Simulation summary

Q: What does r2SCAN give for F substituting for O in CaSeO4 [I41/a] (1 in 16)?
A: The substitution energy is -0.66 eV.

Task: estimate the PBE result for substitutional Cr on the Re site in Ti2ReRu [Fm-3m, no. 225] (substituted fraction x = 1/8).
Answer: substitution energy 0.59 eV

Task: estimate the PBE result for substitutional Mo on the Nb site (site 1 of 2) in TaNbO5 [Pmm2, no. 25] (substituted fraction x = 1/4).
Answer: substitution energy 3.15 eV

Q: What does PET-OMat-S (machine-learned potential) give for substitutional Bi on the Mg site in MgAl2HfO6 [Imm2, no. 44] (substituted fraction x = 1/4)?
A: The substitution energy is 5.01 eV.

Q: What does PBEsol give for substitutional Mn on the Mo site (next to 1 Mo, 4 Si, 6 Ta and 4 Zr) in Zr3Ta3Mo2Si4 [Amm2, no. 38] (substituted fraction x = 1/4)?
A: The substitution energy is 0.85 eV.

Q: What does PBEsol give for substitutional Ga on the Mg site in ordered Mg0.75Zn0.25O [Pm-3m, no. 221] (substituted fraction x = 1/12)?
A: The substitution energy is 4.17 eV.

Q: What does PBEsol give for Ge substituting for Al in wurtzite AlAs [P63mc] (1 in 24)?
A: The substitution energy is 1.64 eV.

Q: What does PET-OMat-S+D3(BJ) (machine-learned potential) give for Cd substituting for In in InB3P2Sb2 [R3m] (1 in 4)?
A: The substitution energy is 0.23 eV.

Task: estimate the PBE+D3 result for substitutional Bi on the Si site (site 1 of 2) in 4H-silicon carbide (substituted fraction x = 1/16) (remark: doubtful: it includes the strain energy of another functional's geometry).
Answer: substitution energy 7.22 eV

Q: What does PBE give for Se substituting for Sb in CrSb2 [Pnnm] (1 in 16) (remark: not the ground state)?
A: The substitution energy is -0.75 eV.

Q: What does MACE-MPA-0 (machine-learned potential) give for Sb substituting for Ge in GeSi2C2Sn [P3m1] (1 in 9)?
A: The substitution energy is 0.59 eV.

Q: What does rVV10 give for substitutional Zn on the Sb site (site 5 of 5) in BiSb5Se3Te6 [P1, no. 1] (substituted fraction x = 1/10)?
A: The substitution energy is 0.28 eV.